Computed values

Q: What does an optimally tuned hybrid with spin-orbit coupling give for NbTaO₄ (I4₁/a, tetragonal)?
A: The calculated band gap is 1.17 eV.

Task: estimate the r2SCAN result for the (0001) surface of CaSb2Te4 (R-3m).
Answer: ionization potential (IP) 5.32 eV

Task: estimate the LDA result for a dilute Hg impurity in α-Nb₂C (Pnma, orthorhombic).
Answer: enthalpy of solution of Hg substituting for Nb 3.10 eV, heat of solution of mercury on the niobium sublattice at the solubility limit 3.10 eV and relaxation volume of Hg on the Nb site 2.4 Å3

Task: estimate the HSE06 result for W₇Zr₂₄N₄₈Te (Cm, monoclinic).
Answer: calculated band gap 2.62 eV

Q: What does r2SCAN give for Sc3AuN (Pm-3m)?
A: The magnetization M is 0.15 μ_B/atom.

Task: estimate the r2SCAN result for the (100) surface plane of InTi₄N (C2/m, monoclinic).
Answer: specific surface energy 1.91 J/m²

Q: What does r2SCAN+rVV10 give for AgOCN (P2₁/m, monoclinic)?
A: The incompressibility is 25 GPa.

Task: estimate the r2SCAN result for the (100) surface plane of Ag₆SiO₈S (I4₁/amd, tetragonal).
Answer: specific surface energy 0.54 J/m²

Q: What does r2SCANh give for PdMg₁₅S₁₆ (I4/mmm, tetragonal) (spin-unpolarized)?
A: The calculated band gap is 1.35 eV.

Task: estimate the r2SCAN+rVV10 result for the (10-1) surface of Y6GaSe2S3 (C2/m).
Answer: work function φ 2.81 eV

Q: What does r2SCAN give for Ti2Be3Zn (P63/mmc)?
A: The incompressibility is 127 GPa.

Q: What does r2SCAN+rVV10 give for HgAg₂SiTeSe₃ (Cm, monoclinic)?
A: The ΔH_f is -0.24 eV per atom.

Task: estimate the HSE06 result for HgAgS (C2/m, monoclinic).
Answer: calculated lowest direct bandgap 2.31 eV, bandgap calculated with spin–orbit coupling (SOC) 2.21 eV, density ρ 7.25 g/cc and signed distance to the hull of all other phases (positive above) -1 meV per atom

Task: estimate the r2SCAN result for Zr₂Hf₂C₃ (C2/m, monoclinic).
Answer: density ρ 9.35 g/cc, signed distance to the hull of all other phases (positive above) 20 meV per atom, cohesive energy 7.65 eV per atom and DOS at the Fermi level 0.32 per eV per atom

Task: estimate the r2SCAN result for the (212) surface plane of Al₂AuTi (P4/mmm, tetragonal).
Answer: specific surface energy 1.78 J/m²

Task: estimate the RPBE result for the (101̄0) surface plane of Yb₃Ge₅ (P6̄2m, hexagonal).
Answer: RPBE molecular adsorption energy of N₂ -0.20 eV

Q: What does NEVPT2 give for Zn2TaN3 (Cmc21)?
A: The E(⁴T_1(F)) of Co²⁺ is 0.989 eV and the ⁴T1(P) crystal-field transition energy of divalent cobalt is 2.50 eV.

Q: What does r2SCANh give for SnSr₆O₈ (Fm3̄m, cubic)?
A: The calculated lowest direct bandgap is 3.84 eV, the bandgap calculated with spin–orbit coupling (SOC) is 3.72 eV, the density ρ is 4.96 g/cc and the signed distance to the hull of all other phases (positive above) is 31 meV per atom.

Q: What does r2SCAN+rVV10 give for the (100) surface plane of PtCo₈ (Cmcm, orthorhombic)?
A: The work function φ is 4.77 eV.

Q: What does HSE06 give for Dy₂Te₅O₁₃ (P1̄, triclinic) (remark: 4f levels left out)?
A: The calculated band gap is 4.18 eV.

Task: estimate the HSE06 result for β-HfMo2O8 (C2/c).
Answer: calculated band gap 4.38 eV

Task: estimate the HSE06 result for SiAs₂Te₄ (R3̄m, rhombohedral).
Answer: calculated band gap 0.21 eV

Q: What does r2SCAN give for CsErMgTe3 (Cmcm)?
A: The V/N is 37.9 Å3/atom.

Task: estimate the r2SCANh result for Hf₈SiC₃N₁₆ (P3̄m1, trigonal).
Answer: ΔH_f -1.24 eV per atom